| crystal | space group | case | method | remark | result |
|---|---|---|---|---|---|
| hydroxylated monoclinic HfO₂(1̄11) surface (2.3 terminal OH/nm², 2.3 bridging OH/nm²) | - | surface O atom (bonded to Hf, and to Ti of the adsorbate; level with the adsorbate-free surface's top heavy atom) beside the adsorbed product of the step O-H* + O-Ti(OiPr)3* → (O)2Ti(OiPr)2* + iPrOH (earlier: Ti(OiPr)4 binds at O-H and loses OiPr as iPrOH), areal coverage of 0.76 per square nanometer | r²SCAN on r²SCAN+rVV10 geometries | the product may have lower forms | initial-state Bader charge of O (no core hole) -1.11 e; atoms-in-molecules (AIM) charge on O with the core vacancy present and its charge counted -0.70 e |
| bare (111)-oriented gold surface | - | ordered monolayer of the alkyne C14H26 (R-C≡CH → RCC* + ½ H2, R = dodecyl) | BEEF-vdW on rev-vdW-DF2 geometries | not checked against measurements; without the herringbone reconstruction; a small difference, which magnifies errors | differential reaction energy per molecule from 3.92 to 4.58 molecules/nm² (negative = favorable) -0.2 eV; differential reaction energy per molecule from 4.58 to 5.49 molecules/nm² (negative = favorable) -0.4 eV |
| bare Mo(110) | - | ordered monolayer of the thiol C6HF5S (R-SH → RS* + ½ H2, R = pentafluorophenyl), 3.58 molecules per nm², 2 per cell | r²SCAN+rVV10 on rev-vdW-DF2 geometries | not checked against measurements | energy of reaction per attached molecule starting from the unfunctionalised substrate and the gas (negative if downhill) -2.97 eV; bare-substrate work function 4.77 eV |
| MoP | P6̄m2 | freestanding (112̄0) thin film (t = 0.65 nm), slab of 4 atomic layers, ordered O adlayer (5.6 atoms/nm²) on the top surface, 300 K, transport along [11̄00] | DFT-r2SCAN | not checked against measurements; a lower magnetic state may have been missed; magnetic here, unlike the bulk, perhaps spuriously; functionals differ widely on its moments; very sensitive to the Fermi level; another spin state competes | G_ball/W 1.31 G₀/nm; ballistic conductance per unit cross-sectional area 0.157 ×10¹⁵ S/m²; ballistic conductance per unit area relative to bulk 0.264; σ/σ_bulk in the constant relaxation time approximation with τ = τ_bulk 0.0832; majority-spin fraction of the ballistic conductance 52 %; ballistic conductance ratio G/G_clean (same crystallographic direction) 0.506 |
| SiFCH₃* dissociation into CH₃* and SiF* on the Si/Ti-terminated Ti₅Si₃(0001) surface | - | - | RPBE//rev-vdW-DF2 | not checked against measurements; the program warned about an electronic state | reaction energy E_rxn, non-interacting separate adsorbates -0.14 eV |
| 3C-SiC | F4̄3m | Pt-for-Si substitution (Pt_Si), 3C polytype, charge -1, spin 3/2, about Td symmetry, nucleus: C with 4 Si at 1.88 to 1.89 Å, 3.62 Å from the atom with the most spin, mean of 12 alike | DD-PBE0 on HSE06 geometries | - | isotropic HFCC for ¹³C 1.09 MHz; dipolar ¹³C hyperfine coupling constant T (A∥ = a_iso + 2T) 0.17 MHz; atomic spin population (Voronoi partitioning) 0.008 electrons |
| α-cristobalite SiO2(101) with 4.9 single silanols per nm² | - | band of the Si-O stretch of OH bonded to Si (mixed with the motion of the slab's own bonds; 4 modes per cell) at the reacting site after the step O-H* + SiMe3Cl → O-SiMe2Cl* + CH4, 1.6 nm² cell | rev-vdW-DF2 | the product may have lower forms | bond length averaged over the stretching bonds 1.635 Å |
| orthorhombic Sb2Se3 | Pnma | Sn on Se's site, on the 4c site with 3 Sb neighbours at a mean 2.87 Å | r²SCAN+rVV10 | - | shortest Sn–Sb separation, defect charge -2 2.87 Å; Δr(Sn) from the lattice site, q = -2 0.26 Å |